{"formula": "hexagonal CaPd₅ (101̄1) surface", "sg": "P6/mmm", "case": "CaPd₂-terminated, with Pd beneath and, on the other side, Pd-terminated, with Pd and Pd beneath", "xc": "r²SCAN", "surface energy averaged over both terminations [J m-2]": 1.48, "mean direction-averaged surface stress (tensile positive) [N/m]": 1.3}
{"formula": "NiSi2P3", "sg": "Imm2", "case": "(011) surface, ending in Ni over P and, on the other side, ending in P over Si", "xc": "r²SCAN", "surface energy averaged over both terminations [J m-2]": 1.20, "mean direction-averaged surface stress (tensile positive) [N/m]": -0.9}
{"formula": "cubic Al₁₈Mg₃Mn₂ (110) surface", "sg": "Fd3̄m", "case": "Mg₂MnAl₄-terminated, with 5 Al beneath and, on the other side, terminated by 5 Al, with 2 Al beneath", "xc": "r²SCAN", "surface energy averaged over both terminations [J m-2]": 1.11, "mean direction-averaged surface stress (tensile positive) [N/m]": 1.5}
{"formula": "cubic ordered Hg₀.₂₅Cd₀.₇₅Te (100) surface", "sg": "P4̄3m", "case": "terminated by Hg (out of HgCd), with 2 Te beneath and, on the other side, terminated by Cd (out of HgCd), with 2 Te beneath", "xc": "r²SCAN+rVV10", "surface energy averaged over both terminations [J m-2]": 0.34, "mean direction-averaged surface stress (tensile positive) [N/m]": 0.2}
{"formula": "monoclinic SrCu(OH)₄·H₂O (101̄) surface", "sg": "P2/c", "case": "H-terminated, with a half layer of O and Cu beneath and, on the other side, H-terminated, with a half layer of O, H, H, SrO, H and 2 O beneath", "xc": "r²SCAN", "surface energy averaged over both terminations [J m-2]": 0.42, "depth of empty surface states below the conduction band minimum [eV]": 1.00, "mean direction-averaged surface stress (tensile positive) [N/m]": 0.1}
{"formula": "γ′-tetrairon nitride (110) surface", "case": "Fe₂N-terminated, with 2 Fe beneath and, on the other side, terminated by 2 Fe, with Fe₂N beneath", "xc": "r²SCAN", "surface energy averaged over both terminations [J m-2]": 2.13, "mean direction-averaged surface stress (tensile positive) [N/m]": 0.4}
{"formula": "rhombohedral niobium gallium carbide (0001) surface", "sg": "R3m", "case": "Nb-terminated, with C beneath and, on the other side, Ga-terminated, with Nb and C beneath", "xc": "r²SCAN", "surface energy averaged over both terminations [J m-2]": 2.44, "mean direction-averaged surface stress (tensile positive) [N/m]": 0.7}
{"formula": "orthorhombic GePtU (011) surface", "sg": "Imm2", "case": "Ge-terminated, with U beneath and, on the other side, Pt-terminated, with U beneath", "xc": "r²SCAN", "surface energy averaged over both terminations [J m-2]": 1.24, "mean direction-averaged surface stress (tensile positive) [N/m]": 1.1}
{"formula": "orthorhombic RuTa₁₁ (001) surface", "sg": "Immm", "case": "terminated by 3 Ta, with Ta beneath and, on the other side, Ta₃Ru-terminated, with 3 Ta beneath", "xc": "r²SCAN", "surface energy averaged over both terminations [J m-2]": 2.64, "mean direction-averaged surface stress (tensile positive) [N/m]": 3.2}
{"formula": "cubic Ni₄ScSn (111) surface", "sg": "F4̄3m", "case": "terminated by a half layer of Sn, with Ni beneath and, on the other side, terminated by a half layer of Sn, with 3 Ni beneath", "xc": "r²SCAN", "surface energy averaged over both terminations [J m-2]": 1.79, "mean direction-averaged surface stress (tensile positive) [N/m]": 1.7}
{"formula": "cubic SbSiV₆ (110) surface", "sg": "Pm3̄", "case": "V-terminated, with SiSb beneath and, on the other side, V-terminated, with 2 V beneath", "xc": "r²SCAN", "surface energy averaged over both terminations [J m-2]": 2.49, "mean direction-averaged surface stress (tensile positive) [N/m]": 1.3}
{"formula": "rhombohedral Li₈Nb₇O₂₄Ta (101̄0) surface", "sg": "R3", "case": "terminated by 4 O, with Li₄Nb₄O₄ beneath and, on the other side, terminated by 4 O, with Li₄TaNb₃O₄ beneath", "xc": "r²SCAN", "surface energy averaged over both terminations [J m-2]": 1.21, "energy of occupied surface states above the valence band maximum [eV]": 0.22, "depth of empty surface states below the conduction band minimum [eV]": 0.58, "mean direction-averaged surface stress (tensile positive) [N/m]": -0.1}
{"formula": "Pd2Si", "sg": "P-62m", "case": "(0001) surface, ending in Pd3Si2 over Pd3Si and, on the other side, ending in Pd3Si over Pd3Si2", "xc": "r²SCAN", "surface energy averaged over both terminations [J m-2]": 1.60, "mean direction-averaged surface stress (tensile positive) [N/m]": 0.9}
{"formula": "orthorhombic Ca₂Pd₂Si (100) surface", "sg": "Fdd2", "case": "Ca-terminated, with Pd beneath and, on the other side, Si-terminated, with Ca beneath", "xc": "r²SCAN", "surface energy averaged over both terminations [J m-2]": 1.10, "mean direction-averaged surface stress (tensile positive) [N/m]": 1.2}
{"formula": "monoclinic B₄Br₂₃Tb₁₆ (110) surface", "sg": "C2/m", "case": "terminated by 4 Br (out of 9 Br), with 5 Tb beneath and, on the other side, terminated by 5 Br (out of 9 Br), with 5 Tb beneath", "xc": "r²SCAN+rVV10", "surface energy averaged over both terminations [J m-2]": 0.41, "mean direction-averaged surface stress (tensile positive) [N/m]": 0.1}
{"formula": "tetragonal ordered Fe₃Ge₀.₅Si₀.₅ (101) surface", "sg": "P4/mmm", "case": "terminated by 2 Fe, with 2 Fe and GeSi beneath and, on the other side, terminated by 2 Fe, with GeSi beneath", "xc": "r²SCAN", "surface energy averaged over both terminations [J m-2]": 2.21, "mean direction-averaged surface stress (tensile positive) [N/m]": 1.2}